DFT results

CrGeTe3 (R-3, No. 148), 2D form, 2-layer stack by r2SCAN+rVV10 → E_vac − E_CBM 4.59 eV